Calculated properties

compound, symmetry, method, remark, result
Cl3 Co1 K1, P63/mmc, HSE, -, calculated least direct gap 4.32 eV
Ge1 Ru2 Sb1, Pmc21, r²SCAN, -, interband ε2 (3 eV) 14; interband ε2 (5 eV) 14
YbPu(BO3)2, R-3, r²SCAN, -, volume 12.3 Å³ per atom
Cr5Rh6As, Immm, r²SCAN, -, energy of formation -0.25 eV per atom
C34H24N6O10Zn2, P-1, r2SCAN+rVV10 shifted to the HSE06 gap, -, onset of direct absorption at 1 per μm 3.62 eV; calculated onset above band gap 0.11 eV; onset of direct absorption at 10 per μm 3.86 eV; direct absorption at 589 nm 0.00 per μm; efficiency of an ideal solar cell 0.5 μm thick by direct absorption 0.6 %
Ca7 Cr2 Mn6 O23 Sr1, P1, r2SCAN+U, -, magnetisation 0.16 T
Cr1 Ni2 Rh5, I4/mmm, r²SCAN, -, wavelength (dip in reflectance) 390 nm; reflectance (dip in reflectance) 68 %
Mg1 Zn4 Zr5, P4/mmm, r²SCAN, -, field gradient Vzz (Mg) 0.73 ×10²¹ V/m²; field gradient's asymmetry (Mg) 0.00; quadrupole coupling size (Mg) 3.50 MHz; highest NQR line (Mg) 1.05 MHz
Na4TcO5, P-1, r²SCAN, -, energy above hull 0.0 meV/atom; cohesive energy 4.25 eV/atom; density 3.83 g/cm³
UH2I2, P-3m1, r2SCAN+rVV10 shifted to the HSE06 gap, -, calculated onset above band gap 0.14 eV; onset of direct absorption at 10 per μm 3.71 eV; direct absorption at 589 nm 0.00 per μm; efficiency of an ideal solar cell 0.5 μm thick by direct absorption 6.2 %
RbNiPaTe3, P21/m, r2SCAN+rVV10, -, magnetisation 0.005 T; spin polarisation at Fermi level 67 %
Ca2 Cu1 Rh3 Sn4, P-4m2, r²SCAN, -, "electrons per atom (filled shells, Sn 5p) 2.9; band centre from the Fermi level (filled shells, Sn 5p) -3.08 eV"
Al1 Co2 Cr1, Fm-3m, r²SCAN, "metallic, and in good metals electrons carry most of the heat", electronic thermal conductivity by Wiedemann Franz at 300 K (PBEsol) 6.1 W/(m K); bulk over shear modulus 1.86; longitudinal sound speed 7.18 km/s; transverse sound speed 4.02 km/s; mean sound speed 4.47 km/s; Debye temperature 592 K; minimum lattice thermal conductivity 1.7 W/(m K)
Al2 La5 Se2, Cmce, r2SCAN+rVV10, -, plasma frequency 1.91 eV; rms Fermi velocity 2.10 ×10⁵ m/s; resistivity times mean free path 30.5 ×10⁻¹⁶ Ω m²; lowest plasma frequency 1.84 eV; highest plasma frequency 1.95 eV; resistivity times mean free path along best axis 30.1 ×10⁻¹⁶ Ω m²
In5 O12 Y3, Ia-3d, r²SCAN, -, gap slope with pressure 21.9 meV/GPa; calculated gap slope with log volume -3.10 eV; calculated least direct gap slope with log volume -3.10 eV; hydrostatic bulk modulus 142 GPa
CaZrSi6O15·2H2O, C2/m, r²SCAN, -, nearest neighbours (H–O) 0.97 Å; nearest neighbours (Si–O) 1.58 Å; nearest neighbours (Zr–O) 2.04 Å; nearest neighbours (Ca–O) 2.34 Å